{"compound": "Rb2InAlS4", "space_group": "P2/m", "method": "optPBE-vdW", "remark": "without LO-TO splitting", "highest zone-center phonon frequency [cm-1]": 328}
{"compound": "Cu6MgAl", "space_group": "Fm-3m", "method": "EAM (force field)", "remark": "without LO-TO splitting", "highest zone-center phonon frequency [cm-1]": 385}
{"compound": "Ti2TaMo3", "space_group": "Cmmm", "system": "uniaxially strained by +2% along [100]", "method": "PET-OMAD-S (machine-learned potential)", "remark": "without LO-TO splitting", "highest zone-center phonon frequency [cm-1]": 271}
{"compound": "PbSi2Ge3", "space_group": "P3m1", "method": "HSE06", "remark": "without LO-TO splitting", "highest zone-center phonon frequency [cm-1]": 394}
{"compound": "KNa2P", "space_group": "Pmmn", "method": "HSE06", "remark": "without LO-TO splitting", "highest zone-center phonon frequency [cm-1]": 234}
{"compound": "In2BiSe", "space_group": "R-3m", "method": "LDA", "remark": "without LO-TO splitting", "highest zone-center phonon frequency [cm-1]": 121}
{"compound": "ZrRuCl6", "space_group": "P31m", "method": "rVV10", "remark": "without LO-TO splitting", "highest zone-center phonon frequency [cm-1]": 326}
{"compound": "Sc2GaAlN4", "space_group": "I-4", "method": "PBEsol", "remark": "without LO-TO splitting", "highest zone-center phonon frequency [cm-1]": 642}
{"compound": "RuCoGaGe", "space_group": "F-43m", "method": "PBEsol", "remark": "without LO-TO splitting", "highest zone-center phonon frequency [cm-1]": 218}
{"compound": "InTeS", "space_group": "Cmcm", "system": "P = 1.5 GPa", "method": "HISS", "remark": "without LO-TO splitting", "highest zone-center phonon frequency [cm-1]": 265}
{"compound": "Ca2ZnO2ClBr", "space_group": "I4mm", "method": "PBEsol", "remark": "without LO-TO splitting", "highest zone-center phonon frequency [cm-1]": 591}
{"compound": "Ru3Pt2Ni", "space_group": "P4/mmm", "system": "ε_biax = -0.75% in the (100) plane", "method": "HSE06", "remark": "without LO-TO splitting", "highest zone-center phonon frequency [cm-1]": 272}
{"compound": "Hf2GaN", "space_group": "P63/mmc", "system": "uniaxially strained by +0.5% along [1-100]", "method": "PBEsol", "remark": "without LO-TO splitting", "highest zone-center phonon frequency [cm-1]": 550}
{"compound": "Sn2Ge7Si3", "space_group": "P3m1", "method": "SG4", "remark": "without LO-TO splitting", "highest zone-center phonon frequency [cm-1]": 444}
{"compound": "LuAuF6", "space_group": "R-3", "method": "r²SCAN", "remark": "doubtful: it relaxed to a cell whose proportions differ from the given one's by over 8%; without LO-TO splitting", "highest zone-center phonon frequency [cm-1]": 540}
{"compound": "Rb3ClBr2", "space_group": "P-3m1", "method": "PBEsol", "remark": "without LO-TO splitting", "highest zone-center phonon frequency [cm-1]": 134}